Compound; Space group; Case; Theory; Remark; Result
Au₅Mg; P6̄2m; -; r2SCAN; -; density of states within about 0.2 eV of the Fermi level 0.260 states/eV per atom
Al₄FeLa; Pmma; -; vdW-DF; doubtful: it includes the strain energy of another functional's geometry; formation energy -0.43 eV per atom
In₆Sr₂Ge; P3̄m1; -; PBEsol; -; bulk modulus 43 GPa
Co₅W; Cmmm; -; TM; -; formation energy 0.05 eV per atom
Ta3NbRu2; C2/m; -; MACE-MPA-0 (machine-learned potential); -; volume 16.6 Å³ per atom
GaCo₄Ru₃; P4/mmm; -; PBEsol+DMFT; -; calculated band gap 0.00 eV
ordered AlAs₀.₂₅Sb₀.₇₅; R3m; -; PBEsol; -; "hole mass (harmonic mean over directions) 0.181 m_e; shear modulus (Hill average) 30.37 GPa; Young's modulus (Hill average) 77.35 GPa; elastic constant C11 101.9 GPa; elastic constant C12 35.96 GPa"
AgI₃; R3̄m; external pressure of 3 GPa; r2SCAN; -; change in volume -11.20 %
Hf2Ir2Co2InSi; P-4m2; -; PET-OMat-S (machine-learned potential); -; formation energy -0.46 eV per atom
CH5NS2; Pc; at 4 GPa; rVV10; -; calculated band gap 1.10 eV
Lu₂GeSe; R3̄m; lattice fixed to that of Lu₂SiSe; PET-OMat-S (machine-learned potential); -; "shear modulus (Hill average) 43.36 GPa; Young's modulus (Hill average) 108.0 GPa; elastic constant C11 117.5 GPa; elastic constant C12 42.94 GPa; elastic constant C13 47.31 GPa; elastic constant C33 128.7 GPa"
Sn₃HfO₈; C222; -; r2SCAN; -; "density 6.669 g/cm³; mean distance to the nearest neighbour 2.052 Å; lattice constant a 5.637 Å; lattice constant b 10.39 Å; lattice constant c 5.636 Å; mean distance from the Sn site to its 6 nearest neighbours 2.069 Å"
AuHgNi₁₀; C2/m; applied [010]–[100] shear of +4.5%; r2SCAN; -; "density of states within about 0.4 eV of the Fermi level 1.043 states/eV per atom; spin polarisation near the Fermi level -68.72 %; largest spin moment on one atom 0.759 μB"
ordered PbS₀.₄Se₀.₂Te₀.₄; I4mm; +2% biaxial strain parallel to (110); AK13; -; mean electron effective mass 0.47 electron masses
SnLa₂SrO₆; R3̄; -; r2SCAN; -; mean electron effective mass 0.52 electron masses
K₂CaSe₂; P3̄m1; +1.6% biaxial strain parallel to (101̄0); PBEsol; -; "energy relative to the unstrained cell 1.150 meV/atom; mean in-plane stress, positive in tension 0.520 GPa"
AgHF2; P63/mmc; -; MS1; doubtful; hole mass (harmonic mean over directions) 5.726 m_e
Al₃MgSr₂; Cm; -; r2SCAN; -; "lattice constant a 11.51 Å; lattice constant b 4.831 Å; lattice constant c 8.009 Å; density 2.888 g/cm³; mean distance to the nearest neighbour 2.966 Å; β of the conventional cell 133.6 °"
Ga₂InPdLa; Imm2; -; PBEsol; -; volume 21.1 Å³ per atom
wurtzite AlAs; P63mc; -; rVV10; -; hole mass (harmonic mean over directions) 0.252 m_e
Ga₁₂Zr; Fm3̄m; -; PBEsol; -; "density of states within about 0.4 eV of the Fermi level 0.459 states/eV per atom; elastic constant C11 56.14 GPa; elastic constant C12 58.00 GPa; elastic constant C44 35.28 GPa"
Co6Ga5Ge; Cmmm; spins alternating (001) planes; r2SCAN; doubtful: it includes the strain energy of another functional's geometry; energy relative to the ferromagnetic start -13.27 meV per Co atom
CaSO; Imm2; -; evGW0@r²SCAN; -; calculated band gap 3.66 eV
In₂YNaCl₆; R3; -; PET-OMat-S (machine-learned potential); -; "elastic constant C44 6.01 GPa; Poisson's ratio (Hill average) 0.327; longitudinal speed of sound in a polycrystal 2.680 km/s; transverse speed of sound in a polycrystal 1.360 km/s; elastic Debye temperature 144.4 K"